DFT results

In₂AlGa₃P₆ [Cm]
functional: GFN1-xTB (tight binding)
energy of mixing from InGa2P3 and InAl2P3 in the C2/m structure: -2.477 meV/atom